Calculated properties

* tetragonal WMo$_2$O$_6$ (P4$_2$/mnm): r²SCAN free path beyond which half of the heat is carried at 300 K by the Boltzmann equation in r2SCAN 30.5 nm, share of the heat-carrying phonons' scattering that is by four-phonon collisions at 300 K by the Boltzmann equation in r2SCAN 4.1 %
* trigonal TmCuTe$_2$ (P3m1), (10-13) facet: r²SCAN surface energy 0.3 J/m2
* NbTiLaKO6 (F-43m): r2SCAN, from the Fermi surface mean plasma frequency 3.50 eV
* orthorhombic Y$_2$NiAu (Amm2): r²SCAN bulk modulus 87 GPa
* monoclinic Ag$_2$ZnSiO$_4$ (Pc): G0W0 from r2SCAN (with r2SCAN's spin-orbit coupling added) calculated least direct gap by G0W0 with spin-orbit coupling 2.70 eV, calculated excess of the least direct gap over the band gap by G0W0 with spin-orbit coupling 0.13 eV
* popovite (Cu$_5$O$_2$(AsO$_4$)$_2$), temperature: 300: Boltzmann equation in r2SCAN+U mean width of the phonons, as a share of their frequency, in r2SCAN+U at 300 K 5.4 %, share of the lattice thermal conductivity that is tunnelling between modes in r2SCAN+U at 300 K 24.3 %
* trigonal SrBi$_2$O$_6$ (P-31m), (2-1-11) facet: r²SCAN surface energy 0.8 J/m2
* GdBiV2O8 (I-4m2): HSE06 with independent particles Abbe number on HSE06's bands 24.5, electronic permittivity by independent particles on HSE06's bands 4.43, absorption coefficient at 193 nm on HSE06's bands 62.78 per μm
* ScAsS (Pnma), (100) surface: r2SCAN+rVV10 ionization potential 5.8 eV
* orthorhombic CsZnAuSe$_2$ (Cmme): r²SCAN volume 29 Å³/atom
* tetragonal CaHfIr (P4/nmm), (001) facet: r²SCAN work function 2.6 eV
* orthorhombic LiSr$_3$Tl (Cmcm): r2SCAN, for the best-conducting or the mean polarisation energy of the lowest plasmon for the best-conducting or the mean polarisation 6.27 eV
* orthorhombic MgHg$_2$S$_3$ (Imm2): r2SCAN+rVV10 formation energy -0.7 eV/atom
* Cu3PSe2S2 (C2): r²SCAN volume 19 Å³/atom
* tetragonal MgHgZn$_2$S$_4$ (I-42m), (103) facet: r²SCAN surface energy 0.6 J/m2
* Pu2Ga3Al (P63/mmc): r2SCAN, for the best-conducting or the mean polarisation (remark: above a zero of ε1 at 0.91 eV that is too damped to count) energy of the lowest plasmon for the best-conducting or the mean polarisation 14.32 eV